First-principles data

* Al2Ga3As5 in Cm, Ga-site Fe (FeGa) (site 1 of 3), 1 in 9: r2SCAN meta-GGA cell parameter a 6.947 Å, b 4.010 Å, unit-cell edge length c 16.50 Å, avg. dopant–NN distance (4 neighbors) 2.431 Å, lattice volume change on a per-atom basis -0.210 %
* Li2AgCuH4O4 in P2, Li-site Mg (MgLi) (site 2 of 2), 1 in 4: rev-vdW-DF2 cell parameter a 5.259 Å, b 3.032 Å, unit-cell edge length c 8.581 Å, avg. dopant–NN distance (4 neighbors) 1.988 Å, lattice volume change on a per-atom basis 3.609 %
* SnHfS4 in Imma, Sn-site Sb (SbSn), 1 in 4: DFT (PBEsol) cell parameter a 7.217 Å, b 7.305 Å, unit-cell edge length c 10.45 Å, avg. dopant–NN distance (6 neighbors) 2.593 Å, lattice volume change on a per-atom basis 0.470 %
* alpha-bismuth iron oxide, Fe-site Mn (MnFe), 1 in 6: r2SCAN meta-GGA cell parameter a 5.607 Å, unit-cell edge length c 13.86 Å, avg. dopant–NN distance (6 neighbors) 2.017 Å, lattice volume change on a per-atom basis -0.130 %
* WNbSe4 in P-6m2, W-site In (InW), 1 in 4: PBE+D3(BJ) cell parameter a 3.424 Å, unit-cell edge length c 12.54 Å, avg. dopant–NN distance (6 neighbors) 2.702 Å, lattice volume change on a per-atom basis 3.630 %
* Hf2S3Se in P3m1: r2SCAN+D3(BJ) cell parameter a 3.663 Å, unit-cell edge length c 11.91 Å
* CuPt-ordered AlGaAs2 in R3m, Ga-site Ge (GeGa), 1 in 7: DFT (PBEsol) cell parameter a 4.024 Å, unit-cell edge length c 19.71 Å, avg. dopant–NN distance (4 neighbors) 2.510 Å, lattice volume change on a per-atom basis 0.890 %
* WNbGeSi3 in Pm: DFT (PBEsol) cell parameter a 4.642 Å, b 4.602 Å, unit-cell edge length c 8.004 Å
* AlGaCu2Se4 in I-4, Se-site As (AsSe), 1 in 16: DFT-LDA cell parameter a 5.487 Å, unit-cell edge length c 11.01 Å, avg. dopant–NN distance (4 neighbors) 2.341 Å, lattice volume change on a per-atom basis -0.001 %
* TaS2 (tantalum disulphide), 2D sheet: DFT (PBE) cell parameter a 3.379 Å, geometric thickness (center to center of the outermost atoms) 3.064 Å
* Ga4Sc12CN15 in R3m: r2SCAN meta-GGA cell parameter a 6.331 Å, unit-cell edge length c 30.31 Å
* VO2 (vanadium(IV) oxide), slab model of the (100) surface, about 11 Å thick: DFT-LDA cell parameter a 2.722 Å, b 4.533 Å, mean nearest-neighbor separation 1.827 Å, geometric thickness (center to center of the outermost atoms) 11.03 Å
* TaCrSe4 in P-6m2, Ta-site Zr (ZrTa), 1 in 4: rev-vdW-DF2 (remark: doubtful) cell parameter a 3.363 Å, unit-cell edge length c 12.75 Å, avg. dopant–NN distance (6 neighbors) 2.649 Å, lattice volume change on a per-atom basis 1.760 %
* cubic strontium disilicide, Si-site Bi (BiSi), 1 in 16: DFT (PBEsol) cell parameter a 6.584 Å, avg. dopant–NN distance (3 neighbors) 2.752 Å, lattice volume change on a per-atom basis 4.426 %
* Co3Ti3GeSi2 in P-6, Si-site Ga (GaSi) (next to 3 Co and 6 Ti), 1 in 6: DFT (PBEsol) cell parameter a 6.042 Å, unit-cell edge length c 3.666 Å, avg. dopant–NN distance (9 neighbors) 2.511 Å, lattice volume change on a per-atom basis 0.717 %
* PtSTe in Cm, Te-site As (AsTe) (site 2 of 3), 1 in 12: DFT (PBEsol) cell parameter a 10.29 Å, b 7.576 Å, unit-cell edge length c 8.275 Å, avg. dopant–NN distance (3 neighbors) 2.501 Å, lattice volume change on a per-atom basis -1.330 %
* SnGe3TeSe3 in Pm: rVV10 cell parameter a 4.771 Å, b 4.056 Å, unit-cell edge length c 11.32 Å, crystallographic density D_x 5.314 g cm⁻³, mean nearest-neighbor separation 2.687 Å, average nearest-neighbor distance around Te (CN = 3) 2.915 Å
* WO3 in R-3m: DFT (PBEsol) cell parameter a 5.386 Å, unit-cell edge length c 6.595 Å, crystallographic density D_x 6.970 g cm⁻³, mean nearest-neighbor separation 1.904 Å, average nearest-neighbor distance around W (CN = 6) 1.904 Å [lab value: WO3 (P21/c): density 7.16 g/cm³ (crystalline, approximate)]
* ZnPbSSe in P3m1, Pb-site Sb (SbPb) (4-fold site), 1 in 8: PBE+D3(BJ) cell parameter a 3.909 Å, unit-cell edge length c 15.08 Å, avg. dopant–NN distance (4 neighbors) 2.693 Å, lattice volume change on a per-atom basis -1.185 %
* GaNi3 in Pm-3m: DFT (PBE) cell parameter a 3.585 Å, crystallographic density D_x 8.860 g cm⁻³, mean nearest-neighbor separation 2.535 Å, shortest interatomic distance 2.535 Å [lab value: a = 3.576 Å (Cu3Au type)]
* NiPdSi2 in Pmm2, Si-site C (CSi) (next to 2 Ni, 4 Pd and 4 Si), 25% C: r2SCAN meta-GGA cell parameter a 3.579 Å, b 2.836 Å, unit-cell edge length c 4.953 Å, avg. dopant–NN distance (10 neighbors) 2.538 Å, lattice volume change on a per-atom basis -2.171 %
* Bi3Sb3Se4Te5, 2D sheet: DFT-LDA cell parameter a 4.149 Å, b 10.98 Å, geometric thickness (center to center of the outermost atoms) 7.207 Å
* SnGe4Te5 in Cm: DFT (PBEsol) cell parameter a 7.421 Å, b 4.206 Å, unit-cell edge length c 17.42 Å
* Hf2CN in C2/m: DFT (PBE) cell parameter a 10.79 Å, b 3.256 Å, unit-cell edge length c 5.635 Å, crystallographic density D_x 13.05 g cm⁻³, mean nearest-neighbor separation 2.285 Å, lattice angle β of the conventional cell 100.0 deg
* Si2CGe in P3m1, C-site As (AsC), 1 in 9: DFT (PBE) cell parameter a 3.565 Å, unit-cell edge length c 5.966 Å, avg. dopant–NN distance (4 neighbors) 2.502 Å, lattice volume change on a per-atom basis 5.471 %
* SnGe9 in Cm, P substituting for Ge (site 8 of 9), 1 in 27: DFT (PBEsol) cell parameter a 7.081 Å, b 4.095 Å, unit-cell edge length c 16.74 Å, avg. dopant–NN distance (4 neighbors) 2.436 Å, lattice volume change on a per-atom basis 0.049 %
* Ga6In2Se5S3 in P3m1, Ga-site Cd (CdGa) (site 2 of 6), 16.7% Cd: PBE+D3(BJ) cell parameter a 3.778 Å, avg. dopant–NN distance (4 neighbors) 2.627 Å, lattice volume change on a per-atom basis 0.749 %
* BiSnSbTe4, 2D sheet: DFT (PBEsol) cell parameter a 4.320 Å, b 7.502 Å, mean nearest-neighbor separation 3.028 Å, geometric thickness (center to center of the outermost atoms) 11.11 Å, average nearest-neighbor distance around Bi (CN = 6) 3.133 Å
* Pt3SeS5 in P3m1: rev-vdW-DF2 cell parameter a 3.616 Å, unit-cell edge length c 14.75 Å
* Sn2RbAsBr2 in P-6m2, Br-site S (SBr), 1 in 8: r2SCAN meta-GGA cell parameter a 4.221 Å, unit-cell edge length c 12.47 Å, avg. dopant–NN distance (6 neighbors) 3.241 Å, lattice volume change on a per-atom basis -1.036 %
* InScN2 in R-3m: r2SCAN meta-GGA cell parameter a 3.258 Å, unit-cell edge length c 15.66 Å
* NiAl, (110) film, about 12 Å thick: DFT (PBEsol) cell parameter a 2.862 Å, b 4.047 Å, mean nearest-neighbor separation 2.448 Å, geometric thickness (center to center of the outermost atoms) 10.29 Å